Simulation summary

a-InGaZnO₄ model prepared by cooling at 270 K/ps, In atom (with a share of the trapped electrons; neighbours O at 2.15, 2.25, 2.31 and 2.47 Å; nearest metal In at 3.02 Å; 2.59 Å from the defect) at interstitial H (charge -1; as a hydroxyl; nearest metals Zn at 2.3 Å, In at 2.5 Å, In at 2.6 Å, In at 2.7 Å and In at 2.9 Å) by r2SCAN ΔSCF (remark: not checked against measurements; a learned potential made the glass; metals trap two of the electrons, and in HSE06 such forms are almost never as stable as charge +1; without the cell's charged background, about 0.2 eV higher per unit of positive charge) => In 3d binding energy relative to the average for indium in the defect-free film -0.14 eV
a-SiO₂ (4.1 OH/nm²), reaction O-[C3H9Si]* + SiH2(NEt2)2 → O-SiH2(NEt2)* + [C3H9Si]NEt2 (SiH2(NEt2)2 = bis(diethylamino)silane) at a full inhibitor layer of (dimethylamino)trimethylsilane (bound by SiMe3(NMe2) + H* → SiC3H9* + C2H7N; 2.8 per nm²), less one molecule per cell,, in-plane cell area 1.45 nm², pressure of the gas 10 Pa by transition-state theory on ωB97M-V//r2SCAN+rVV10 (remark: not checked against measurements; from a constrained structure, not a true saddle; one patch of a glass that a learned potential made; the slab has a lower form; with estimated vibrations) => log10 of the net turnover frequency in s⁻¹ at 150 °C, neglecting competing reactions -19.4, log10 of the net turnover frequency in s⁻¹ at 250 °C, neglecting competing reactions -16.4, log10 of the net turnover frequency in s⁻¹ at 350 °C, neglecting competing reactions -14.4